At the DFT-PBEsol level, a neutral Ta antisite on the Ag site (Ta_Ag) (next to 4 Ag, 6 Al, 2 Ta and 2 Ti) in TiTaAg₃Al₃ [#25] (32-atom cell) shows a mean radial shift ⟨Δr⟩ of the defect's first neighbours (negative if inward) of -0.005 Å and a largest atomic shift in the host crystal of 0.134 Å. According to DFT-r2SCAN, a neutral Si antisite on the Ge site (Si_Ge) in Sn₂GeSi₅ [#38] (32-atom cell) has a mean radial shift ⟨Δr⟩ of the defect's first neighbours (negative if inward) of -0.034 Å and a largest atomic shift in the host crystal of 0.036 Å. At the DFT-PBEsol level, a neutral Cr vacancy (V_Cr) (site 2 of 2) in Na₃Cr₃GeO₈ [#10] (30-atom cell) shows a mean radial shift ⟨Δr⟩ of the defect's first neighbours (negative if inward) of 0.179 Å and a largest atomic shift in the host crystal of 0.233 Å. At the DFT-r2SCAN level, a neutral Sb vacancy (V_Sb) in NaSb₂ [#227] (48-atom cell) (remark: doubtful: the cell's symmetry or starting geometry may have kept it from a lower structure) shows a mean radial shift ⟨Δr⟩ of the defect's first neighbours (negative if inward) of -0.038 Å and a largest atomic shift in the host crystal of 0.072 Å.